Calculated properties

Na₂Si₂₅C₂₄H₁₅I (space group P1, #1); r²SCAN; total magnetic moment per atom 0.00 μ_B/atom